Calculated properties

LDA predicts that a substitutional Sb impurity at the W site in WMoTe4 (P-6m2, No. 187) (1 out of 4) (remark: doubtful: it includes the strain energy of another functional's geometry) has an energy of substitution of 2.5 eV.
PBEsol predicts that a substitutional Al impurity at the Na site in B1 sodium hydride (1 out of 16) has an energy of substitution of 2.2 eV.
SevenNet-l3i5 (machine-learned potential) gives a substitutional C impurity at the N site (next to 2 Nb and 4 Ti) in Ti4NbN5 (C2/m, No. 12) (1 out of 15) an energy of substitution of 1.4 eV.
r2SCAN gives Cl substituting for Se (site 1 of 2) in Zn3S2Se (P3m1) (1 in 8) an energy of substitution of 1.6 eV.
r2SCAN+rVV10 predicts that a substitutional In impurity at the Mn site in MnHfO3 (R3c, No. 161) (1 out of 8) (remark: doubtful: it includes the strain energy of another functional's geometry) has an energy of substitution of 2.5 eV.
PBEsol predicts that a substitutional Cr impurity at the Mn site in manganese antimonide (MnSb) (P6_3/mmc, No. 194) (1 out of 16) has an energy of substitution of 0.2 eV.
PBE+D3(BJ) predicts that a substitutional Ga impurity at the Mg site in Mg4TeO7 (F-43m, No. 216) (1 out of 8) (remark: doubtful: it includes the strain energy of another functional's geometry) has an energy of substitution of 0.9 eV.
SevenNet-l3i5 (machine-learned potential) gives a substitutional Cu impurity at the Li site in lithium-intercalated graphite (LiC6) (biaxial ε∥ = -3% on (0001), doping level 1/6) an energy of substitution of 1.9 eV.
revPBE predicts that a substitutional Li impurity at the Na site in NaNbS2 (P6_3/mmc, No. 194) (1 out of 8) (remark: doubtful: it includes the strain energy of another functional's geometry) has an energy of substitution of -0.2 eV.
PET-OMat-S (machine-learned potential) predicts that Ga substituting for Zn (site 3 of 4) in MgZn2O3 (P3m1) (1 in 12) has an energy of substitution of -0.1 eV.
PBE predicts that a substitutional C impurity at the B site in CrB-type niobium monoboride (1 out of 14) (remark: doubtful: it includes the strain energy of another functional's geometry) has an energy of substitution of 1.7 eV.
r2SCAN predicts that a substitutional Na impurity at the Ca site in CaHgGeSb2 (P-6m2, No. 187) (1 out of 6) has an energy of substitution of 1.1 eV.